First-principles data

* second transition state for Ga–N bond cleavage in the GaN cluster model Ga(NH2)2(NH3)-NHGa(NH2)2(NH3) by HF and H3O⁺ in aqueous solution, 3 further explicit waters, etchant at 1 mol/L, its parts already together, a path on which the metal first binds the new group; at this point: Ga-N breaks: B3LYP-D4/C-PCM Ga(central)–N(leaving) bond length 3.018 Å, magnitude of the imaginary vibrational frequency 145 cm-1